DFT results

Within DFT-r2SCAN, Ir₃Co [No. 139] is found to have a volume of 14 Å³/atom.
SnIrY [No. 62] was studied in DFT-r2SCAN, where its volume equals 21 Å³/atom.
Within DFT-r2SCAN, Ir₃NiCo₂ [No. 65] is found to have a volume of 13 Å³/atom.
Within DFT-r2SCAN, SrZnAsO₅H [No. 19] is found to have a volume of 12 Å³/atom.